DFT results

| formula | space group | case | functional | remark | result | expt. |
|---|---|---|---|---|---|---|
| TmCo6Si4 | P-6m2 | (20-21) surface | RPBE | - | RPBE adsorption energy of Cl -1.933 eV | - |
| Fe<sub>14</sub>VGe | No. 221 | - | DFT (r2SCAN) | - | mass per unit volume 7.91 g/cm3; ΔE vs. competing phases 19 meV atom⁻¹; cohesive energy (E<sub>coh</sub>) 4.67 eV/atom; DOS(E<sub>F</sub>) 0.52 per eV per atom | - |
| InMg<sub>2</sub>AgSe<sub>4</sub> | No. 31 | - | r2SCAN+rVV10 | - | shear modulus 14 GPa; modulus of elasticity in tension 39 GPa | - |
| AuBaAs | No. 194 | - | DFT (r2SCAN) | - | mass per unit volume 8.22 g/cm3; ΔE vs. competing phases -147 meV atom⁻¹; cohesive energy (E<sub>coh</sub>) 3.86 eV/atom; DOS(E<sub>F</sub>) 0.04 per eV per atom | - |
| β-strontium cyanamide | - | - | hybrid DFT (HSE06) | - | theoretical band gap 4.4 eV | - |
| K3VO4 | I-42m | (001) surface | HSE06, as a correction to r2SCAN+rVV10 | the crystal distorts in a learned potential | ionization energy (HSE06) 5.45 eV; electron affinity χ calculated with HSE06 -0.01 eV | - |
| Ga4SnSb2Se | I-42m | C on Sb's site | the study of a defect (r2SCAN+rVV10, against HSE06's band edges) | - | defect formation energy E<sub>f</sub> (E<sub>F</sub> at midgap, most favorable chemical potentials) 1.67 eV | - |
| tin(II) bromide (SnBr<sub>2</sub>) | No. 62 | hydrogen interstitial (H<sub>i</sub>) | r2SCAN+rVV10, against HSE06's band edges | - | energy separation between the deepest defect level and the nearest band edge 1.54 eV; donor transition level below the conduction band minimum 1.54 eV; acceptor level above the VBM 1.60 eV; formation energy of H_i⁺ at the VBM 0.19 eV | - |
| γ-eucryptite (LiAlSiO4) | Pc | - | DFT (r2SCAN) | - | mass per unit volume 2.60 g/cm3; ΔE vs. competing phases 29 meV atom⁻¹; cohesive energy (E<sub>coh</sub>) 6.04 eV/atom | LiAlSiO4 (eucryptite, R-3): density = 2.661 g/cm³ (X-ray) |
| MgCdGe | P-62m | (11-21) surface | DFT (r2SCAN) | - | ΔE<sub>ads</sub> of undissociated H<sub>2</sub> at the r²SCAN level -0.07 eV | - |
| Mn<sub>3</sub>BaO<sub>6</sub> | No. 14 | - | DFT (r2SCAN) | - | average volume per atom 13 Å^3/atom | - |
| FeSi2 | Fm-3m | (111) surface | BEEF-vdW, on RPBE's structures | - | adsorption energy ΔE_H calculated with the BEEF-vdW functional -0.41 eV; ΔE_CH<sub>3</sub>* (BEEF-vdW) 0.25 eV; difference in adsorption energies (H minus CH<sub>3</sub>) at the BEEF-vdW level -0.67 eV | - |